Task: estimate the PBE+D3(BJ) result for Hf2TiSe6 in P-3m1.
Answer: ΔH_f -1.24 eV atom⁻¹

Q: What does rev-vdW-DF2 give for Ti2PtNiSi2 in Pmn21 (remark: doubtful: it includes the strain energy of another functional's geometry)?
A: The ΔH_f is -0.92 eV atom⁻¹.

Q: What does DFT (LDA) give for SnMoS2Se2 in P3m1 (remark: doubtful: it includes the strain energy of another functional's geometry)?
A: The ΔH_f is -0.47 eV atom⁻¹.

Q: What does DFT-PBE give for GdPtHgCd in F-43m?
A: The ΔH_f is -0.57 eV atom⁻¹.

Q: What does DFT-PBE give for Zn3Ge3P4Br4 in Imm2?
A: The ΔH_f is -0.12 eV atom⁻¹.

Q: What does DFT-r2SCAN give for AgInCl4 in C2/m (remark: doubtful: it includes the strain energy of another functional's geometry)?
A: The ΔH_f is -1.11 eV atom⁻¹.

Q: What does DFT-PBEsol give for RbTe2Se6 in R-3m?
A: The ΔH_f is -0.05 eV atom⁻¹.

Task: estimate the DFT-PBE result for SrCaZr2O6 in Cmmm.
Answer: ΔH_f -3.27 eV atom⁻¹

Q: What does rSCAN give for Cu6SeS5 in Cm (remark: doubtful: it includes the strain energy of another functional's geometry)?
A: The ΔH_f is -0.28 eV atom⁻¹.

Task: estimate the DFT-PBE result for Hf2ZrTiN4 in Pmm2.
Answer: ΔH_f -1.73 eV atom⁻¹

Task: estimate the DFT-r2SCAN result for WTiO4 in Cmmm (remark: doubtful: it includes the strain energy of another functional's geometry).
Answer: ΔH_f -2.62 eV atom⁻¹

Q: What does DFT-PBE give for Mg2Zn3O5 in R3m?
A: The ΔH_f is -1.89 eV atom⁻¹.